Calculated properties

La4CoPd in P2/m was studied in SOGGA, where its D(E) averaged from about 0.4 eV below to about 0.4 eV above EF equals 1.077 states/eV per atom and its ΔE_mix vs. R-3m La2Pd and R-3m La2Co equals -9.728 meV atom⁻¹.

Within EV93, CrCo in Pmma is found to have a D(E) averaged from about 0.4 eV below to about 0.4 eV above EF of 1.153 states/eV per atom.

Within OFR2, Sn substituting for Ga in Sc2Ir3Ga in P-3m1 (1 in 6) is found to have a D(E) averaged from about 0.4 eV below to about 0.4 eV above EF of 0.417 states/eV per atom.

The neutral point defect V(Co) in Co4PdSe8 in I-4m2 (supercell size: 26 atoms) was studied in r²SCAN, where its D(E) averaged from about 0.4 eV below to about 0.4 eV above EF equals 0.521 states/eV per atom.

Within MS-PBEl, SnSiCo6Ge4 in P6/mmm (remark: doubtful) is found to have a D(E) averaged from about 0.4 eV below to about 0.4 eV above EF of 0.392 states/eV per atom.

The point defect I(Te) (next to 1 Mo and 2 Ta) in TaMo3Se6Te2 in P1 (substituted fraction x = 1/4) was studied in rVV10, where its D(E) averaged from about 0.4 eV below to about 0.4 eV above EF equals 0.255 states/eV per atom.

Within r²SCAN, NbMo2CrN2 in P4mm (remark: doubtful) is found to have a D(E) averaged from about 0.4 eV below to about 0.4 eV above EF of 0.422 states/eV per atom, a spin polarization near the Fermi level of 10.74 % and a largest on-site spin moment of 2.704 μ_B.

A neutral P-on-Cu antisite in LiYbCu2P2 in P-3m1 (24-atom cell) was studied in BEEF-vdW, where its D(E) averaged from about 0.4 eV below to about 0.4 eV above EF equals 0.189 states/eV per atom.

Within GGA-PBEsol, PdFe5Pt in Cm is found to have a D(E) averaged from about 0.4 eV below to about 0.4 eV above EF of 0.903 states/eV per atom, a spin polarization near the Fermi level of -43.27 % and a largest on-site spin moment of 2.712 μ_B.

Within MS1, Sb substituting for Sn (next to 1 S, 3 Se and 2 Te) in Sn2SSe2Te in Imm2 (1 in 12) is found to have a D(E) averaged from about 0.4 eV below to about 0.4 eV above EF of 0.177 states/eV per atom.

Au3Cu2 in R-3m was studied in r²SCAN, where its D(E) averaged from about 0.4 eV below to about 0.4 eV above EF equals 0.294 states/eV per atom.

Within PBEsol+SOC, the point defect Pb(Bi) in rhombohedral bismuth (substituted fraction x = 1/32) (remark: doubtful) is found to have a D(E) averaged from about 0.4 eV below to about 0.4 eV above EF of 0.299 states/eV per atom.

Within HSE, the point defect Be(Ir) in IrSn in P-3m1 (substituted fraction x = 1/18) is found to have a D(E) averaged from about 0.4 eV below to about 0.4 eV above EF of 0.319 states/eV per atom.

The neutral point defect Pd(In) (4-fold site) in Ba2Pd4ZnIn3 in C222 (supercell size: 30 atoms) was studied in HSE, where its D(E) averaged from about 0.4 eV below to about 0.4 eV above EF equals 0.386 states/eV per atom.

Within r2SCAN+SOC, Ti3TaC2 in R-3m is found to have a D(E) averaged from about 0.4 eV below to about 0.4 eV above EF of 0.656 states/eV per atom.

The point defect Mn(Ta) in tantalum disilicide (TaSi2) in P3112 (substituted fraction x = 1/9) was studied in GGA-PBEsol, where its D(E) averaged from about 0.4 eV below to about 0.4 eV above EF equals 0.318 states/eV per atom.

Zn substituting for Al in Ca2AlO4 in I4/mmm (1 in 5) was studied in HSE (remark: doubtful: the cell isn't fully relaxed), where its D(E) averaged from about 0.4 eV below to about 0.4 eV above EF equals 0.364 states/eV per atom.

S substituting for N (site 6 of 8) in ZrTa4Nb3N8 in P3m1 (12.5% S) was studied in MN15-L, where its D(E) averaged from about 0.4 eV below to about 0.4 eV above EF equals 0.329 states/eV per atom.

Within DFT-LDA, LaCo2 in Fd-3m is found to have a D(E) averaged from about 0.4 eV below to about 0.4 eV above EF of 1.509 states/eV per atom, a spin polarization near the Fermi level of -14.07 % and a largest on-site spin moment of 0.164 μ_B.

Within GGA-PBEsol, Lu substituting for Au in A15 V3Au in Pm-3n (25% Lu) is found to have a D(E) averaged from about 0.4 eV below to about 0.4 eV above EF of 1.284 states/eV per atom.

The point defect Cd(Zr) in ZrNi2Si2 in I4/mmm (substituted fraction x = 1/5) was studied in r²SCAN, where its D(E) averaged from about 0.4 eV below to about 0.4 eV above EF equals 0.520 states/eV per atom.

Within HSE, the point defect Au(Zn) in TaNi6Zn in P-6m2 (substituted fraction x = 1/6) is found to have a D(E) averaged from about 0.4 eV below to about 0.4 eV above EF of 0.337 states/eV per atom.

Ge5Si2C in Pm was studied in r2SCAN+D3(BJ)-ATM, where its D(E) averaged from about 0.4 eV below to about 0.4 eV above EF equals 0.085 states/eV per atom.

Within optB88-vdW, the point defect S(P) in Y2PTe in R3m (14.3% S substitution) is found to have a D(E) averaged from about 0.4 eV below to about 0.4 eV above EF of 0.432 states/eV per atom.

Cu2InSe2S in Cc was studied in HSE, where its D(E) averaged from about 0.4 eV below to about 0.4 eV above EF equals 0.393 states/eV per atom.

The neutral point defect B(i) in Co6BSi2 in P-62m (supercell size: 27 atoms) was studied in HSE, where its D(E) averaged from about 0.4 eV below to about 0.4 eV above EF equals 0.184 states/eV per atom, its spin polarization near the Fermi level equals -10.67 %, its total magnetic moment per cell equals 21.15 μ_B and its largest on-site spin moment equals 1.571 μ_B.

PtTa2Se6 in C2/m was studied in r2SCAN+rVV10, where its D(E) averaged from about 0.4 eV below to about 0.4 eV above EF equals 0.152 states/eV per atom.

Within HSE12, a neutral Al-on-Pt antisite in PtNi3Al4 in I4/mmm (32-atom cell) is found to have a D(E) averaged from about 0.4 eV below to about 0.4 eV above EF of 0.236 states/eV per atom.

The point defect Cl(Se) (next to 2 Pt and 1 Ta) in a sheet of TaPtS2Se2 (25% Cl substitution) was studied in GGA-PBEsol, where its D(E) averaged from about 0.4 eV below to about 0.4 eV above EF equals 0.357 states/eV per atom.

Within rMS-RPBEl, the point defect Bi(Te) (next to 2 V and 1 Zr) in a sheet of Zr2VS4Te2 (substituted fraction x = 1/6) is found to have a D(E) averaged from about 0.4 eV below to about 0.4 eV above EF of 0.256 states/eV per atom, a spin polarization near the Fermi level of 55.35 %, a total magnetic moment per cell of 4.688 μ_B and a largest on-site spin moment of 1.778 μ_B.

Within r²SCAN, In substituting for Ga in LaPdGa in P31m (1 in 9) is found to have a D(E) averaged from about 0.4 eV below to about 0.4 eV above EF of 0.596 states/eV per atom.

Hf2TiMo9 in Immm was studied in r2SCAN+SOC, where its D(E) averaged from about 0.4 eV below to about 0.4 eV above EF equals 0.647 states/eV per atom and its ΔE_mix vs. Immm TiMo3 and Immm HfMo3 equals 5.084 meV atom⁻¹.